Calculated properties

Task: estimate the HSE06, as a correction to r2SCAN+rVV10 result for the (100) facet of WO6S in P21/c.
Answer: ionisation energy calculated with HSE06 10.38 eV and E_vac − E_CBM (HSE06, most stable face) 7.13 eV

Q: What does HSE06, as a correction to r2SCAN+rVV10 give for the (100) facet of MnGeF8 in C2/m?
A: The ionisation energy calculated with HSE06 is 11.69 eV and the E_vac − E_CBM (HSE06, most stable face) is 7.89 eV.

Task: estimate the HSE06, as a correction to r2SCAN+rVV10 result for the (10-14) surface of Si5O(AsO4)6 in R-3 (against: CdTe).
Answer: ionisation energy calculated with HSE06 10.95 eV and electron affinity (EA) from the HSE06 hybrid functional 5.09 eV

Q: What does HSE06, as a correction to r2SCAN+rVV10 give for the (100) facet of gallium chloride (GaCl3) in P21/c (remark: about 0.5 eV more on a face of like energy)?
A: The ionisation energy calculated with HSE06 is 8.52 eV and the electron affinity (EA) from the HSE06 hybrid functional is 3.17 eV.

Task: estimate the HSE06, as a correction to r2SCAN result for the (001) facet of double perovskite TaGaCa2O6 (against: SiC) (remark: from the mean of two faces 2.0 eV apart; about 1.8 eV more on a face of like energy).
Answer: ionisation energy calculated with HSE06 6.67 eV and electron affinity (EA) from the HSE06 hybrid functional 0.59 eV

Q: What does HSE06, as a correction to r2SCAN give for the (110) facet of SrThB2O6 in Pmc21 (against: GaN) (remark: about 1.0 eV more on a face of like energy)?
A: The ionisation energy calculated with HSE06 is 5.90 eV and the electron affinity (EA) from the HSE06 hybrid functional is -0.65 eV.

Q: What does HSE06, with the vacuum from r2SCAN+rVV10 give for the (11-26) facet of thallic chloride (TlCl3) in R-3c?
A: The ionisation energy calculated with HSE06 is 8.86 eV and the E_vac − E_CBM (HSE06, most stable face) is 6.88 eV.

Q: What does HSE06, as a correction to r2SCAN give for the (111) facet of strontium iodate (Sr(IO3)2) in Pa-3 (against: SiC) (remark: about 2.1 eV less on a face of like energy)?
A: The ionisation energy calculated with HSE06 is 7.35 eV and the electron affinity (EA) from the HSE06 hybrid functional is 2.03 eV.

Task: estimate the HSE06, as a correction to r2SCAN+rVV10 result for the (001) facet of MoV4Ni2O15 in P-1.
Answer: ionisation energy calculated with HSE06 8.93 eV

Task: estimate the HSE06, as a correction to r2SCAN+rVV10 result for the (110) facet of SrNa2TeI2 in Ibam (against: InP).
Answer: ionisation energy calculated with HSE06 5.26 eV and electron affinity (EA) from the HSE06 hybrid functional 1.64 eV

Q: What does HSE06, as a correction to r2SCAN+rVV10 give for the (100) facet of TaBiSr2O6 in P21/c (against: Si) (remark: about 0.6 eV less on a face of like energy)?
A: The ionisation energy calculated with HSE06 is 4.83 eV and the electron affinity (EA) from the HSE06 hybrid functional is 1.32 eV.

Task: estimate the HSE06, as a correction to r2SCAN+rVV10 result for the (001) facet of Al2Ga2Ge4TeSe3 in P2/m.
Answer: ionisation energy calculated with HSE06 4.91 eV and electron affinity (EA) from the HSE06 hybrid functional 3.61 eV